PbSnF6 (space group #148) by DFT (r2SCAN) → V/N 13.5 Å³ per atom
Sb2Te3 (space group #12) by rev-vdW-DF2 → formation energy from the elements -0.11 eV/atom [experiment: Sb2Te3 (rhombohedral, R-3m): formation enthalpy -56.5 kJ/mol (298 K)]
Y(NH2)3 (space group R-3) by r2SCAN+D3 → V/N 10.4 Å³ per atom
Pt4Zn5Ge3 (space group #215) by linear response in r2SCAN → electron-phonon coupling constant λ 0.90
Zr5TlSb2 (space group #140) by r2SCAN+rVV10 → total magnetic moment per atom 0.00 μB/atom
NaC2O2 (space group #14) by r2SCAN+rVV10 → density 2.22 g/cm³, formation energy with respect to competing phases 270 meV/atom, crystal binding energy relative to isolated atoms 5.54 eV/atom
Ti5CuSb2 (space group #140) by r2SCAN+rVV10 → total magnetic moment per atom 0.00 μB/atom
Li3Al2Nb3O12 (space group #148) by DFT (r2SCAN) → density 4.36 g/cm³, formation energy with respect to competing phases 127 meV/atom, crystal binding energy relative to isolated atoms 6.07 eV/atom
ScOCl (space group #59) by DFT (r2SCAN) → frequency of the highest optical mode at q = 0 neglecting LO–TO splitting 585 1/cm, frequency of the most intense Raman mode in the 120–400 cm⁻¹ range 200 1/cm, Raman scattering efficiency of the strongest peak in the 120–400 cm⁻¹ range 141.7 10⁻⁹ per cm and steradian, differential Raman cross-section per unit volume summed over all non-LO lines between 120 and 400 cm⁻¹ 298.5 10⁻⁹ per cm and steradian, integrated intensity of the strongest Raman peak between 120 and 400 cm⁻¹ relative to the whole spectrum 31 %
Na5MgSnSb (space group #187), start: HSE06 by GW (G0W0@HSE06) → theoretical band gap E_g 0.81 eV
HgMnS2 (space group #115) by DFT (r2SCAN) → total magnetic moment per atom 0.00 μB/atom
Tl3Se2 (space group #166) by DFT (r2SCAN) → V/N 30.1 Å³ per atom
RhPdP (space group P-62m), no spin by DFT (r2SCAN) → V/N 13.7 Å³ per atom
scheelite-type CaWO4 by DFT (r2SCAN) → clamped-ion dielectric permittivity ε(∞) 3.61, min ω_opt(Γ) 85 1/cm, maximum phonon frequency ω_max at Γ (with NAC) 925 1/cm [experiment: electronic permittivity 3.5 (single crystal, along c)]
Hg2SnBr6 (space group #12) by r2SCAN+rVV10 → total magnetic moment per atom 0.00 μB/atom
Li8AlN (space group #156), wavelength: 800, thickness: 10 by DFT (r2SCAN) → plasma energy (minimum over polarisation directions) 0.02 eV, median-to-maximum ratio of the plasma frequencies along the three principal axes 1, reflectance at 800 nm 97 %, plasmonic figure of merit −ε′/ε″ at 800 nm 14.22, L* colour parameter 98, red–green coordinate a* -2
CsSrAs (space group #62) by G0W0@r2SCAN (with r2SCAN's spin-orbit coupling added) → theoretical min. direct gap (G0W0, incl. SOC) 2.70 eV, theoretical energy difference between the lowest direct and fundamental quasiparticle gaps (G₀W₀ including spin–orbit coupling) 0.06 eV
Mg2Rh4TlSn (space group #123) by DFT (r2SCAN) → formation energy from the elements -0.50 eV/atom
SnS (space group #160) by r2SCAN+rVV10 → density 5.10 g/cm³, formation energy with respect to competing phases 88 meV/atom, crystal binding energy relative to isolated atoms 3.70 eV/atom [experiment: SnS (Pnma): cohesive energy 682 kJ/mol (heats of formation); SnS (orthorhombic, Pnma): density 5.08 g/cm³]
Sr6Hg4Si (space group #123) by DFT (r2SCAN) → density 6.25 g/cm³, formation energy with respect to competing phases 40 meV/atom, crystal binding energy relative to isolated atoms 2.08 eV/atom, electronic DOS g(E_F) 0.57 per eV per atom
Ti2SnO5 (space group Pmmn) by DFT (r2SCAN) → density 4.76 g/cm³, formation energy with respect to competing phases 127 meV/atom, crystal binding energy relative to isolated atoms 6.07 eV/atom
wurtzite Ge0.5Si0.5 (space group #186) by HSE06+D3 → static relative permittivity 11.8
La2Te (space group #139) by r2SCAN+rVV10 → density 7.07 g/cm³, crystal binding energy relative to isolated atoms 4.89 eV/atom, electronic DOS g(E_F) 0.879 per eV per atom
K10Na9Cl19 (space group #12) by r2SCAN+rVV10 (remark: without LO-TO splitting) → highest Γ-point phonon frequency 221 1/cm